First-principles data

| Compound | Symmetry | Case | Theory | Remark | E_f [eV atom⁻¹] |
|---|---|---|---|---|---|
| Cs2AgAuI3Cl3 | Amm2 | Amm2 order with 67% unlike pairs | DFT-r2SCAN | doubtful: it includes the strain energy of another functional's geometry | -1.13 |
| Ga4AsSb3 | P3m1 | - | DFT-PBEsol | doubtful: it includes the strain energy of another functional's geometry | -0.13 |
| ZrSi2O6 | C222 | - | PW91 | doubtful: it includes the strain energy of another functional's geometry | -2.95 |
| SnGeS2 | Cm | - | DFT (LDA) | - | -0.42 |